Calculated properties

Formula & Space group & Theory & Remark & Bulk modulus [GPa] \\
\hline
Co₈InZr₃ & P3m1, no. 156 & SevenNet-0 (machine-learned potential) & - & 162 \\
Nb₃TaW₃ & Cmcm, no. 63 & PET-MAD-S 1.6 (machine-learned potential) & - & 158 \\
MnCo3Ga4 & P4/mmm & GGA-PBEsol & - & 178 \\
BiNb₂SbZr₂ & Cmcm, no. 63 & r²SCAN & - & 123 \\
C₈MoSi₇ & P3m1, no. 156 & PET-OMAD-S (machine-learned potential) & - & 214 \\
AgCd₆SrZn₃ & P6̄m2, no. 187 & GGA-PBEsol & - & 62 \\
AlB₃NP₃ & Amm2, no. 38 & MACE-MPA-0 (machine-learned potential) & - & 117 \\
Zr6C5O & C2/m & GGA-PBEsol & - & 234 \\
Y5ScAsS5 & P1 & PET-MAD-S 1.6 (machine-learned potential) & - & 89 \\
Ag₅Al₇ & Cmmm, no. 65 & GGA-PBEsol & - & 101 \\
In₂IrZn & P6₃/mmc, no. 194 & MACE-MPA-0 (machine-learned potential) & - & 108 \\
AsCuGa₂Te₂ & F222, no. 22 & GGA-PBEsol & doubtful: it relaxed to a cell whose proportions differ from the given one's by over 8% & 60 \\
Co2PtAl3 & P2/m & r²SCAN & - & 200 \\
GaMgS₃SeV & Cm, no. 8 & MACE-MPA-0 (machine-learned potential) & - & 28 \\
Ga6Al2N7P & P3m1 & MACE-MPA-0 (machine-learned potential) & - & 140 \\
AuCCoLa₂ & P4/mmm, no. 123 & GGA-PBEsol & - & 104 \\
WRu2Ga & P4/mmm & GGA-PBEsol & - & 278 \\
BaOSb₂Sr₃ & I4mm, no. 107 & DFT-LDA & - & 45 \\
HfZn3Ga3 & R-3m & GGA-PBEsol & - & 89 \\
InGaCrAlO6 & R3 & GGA-PBEsol & - & 208 \\
PdRh₄V₅ & P4/mmm, no. 123 & GGA-PBEsol & - & 250 \\
Sr2Ca3Bi2O2 & P-4m2 & GGA-PBEsol & - & 50 \\
AsMoP₃Ta₃ & Amm2, no. 38 & HSE & - & 216 \\
NiTi₂Zn₅ & I4/mmm, no. 139 & r²SCAN & - & 124 \\
Al₃Co & P4₂/mnm, no. 136 & EAM (force field) & - & 162 \\
Ni₄Pt₃ & Immm, no. 71 & GGA-PBEsol & - & 249 \\
MoS₂Se₂Ta & P2/m, no. 10 & rVV10 & - & 51 \\
BrCl₃Ta & C2/m, no. 12 & HSE06+D3 & - & 13 \\
AsBiPSn₄ & P2₁/m, no. 11 & MACE-MPA-0 (machine-learned potential) & doubtful: it relaxed to a cell whose proportions differ from the given one's by over 8% & 42 \\
Al2TeSe4 & I4/m & HSE & - & 18 \\
HfNb7C6Si2 & P3m1 & GGA-PBEsol & - & 249 \\
As₂Bi₄La₃Te₂Y₅ & Cm, no. 8 & MACE-MPA-0 (machine-learned potential) & - & 55 \\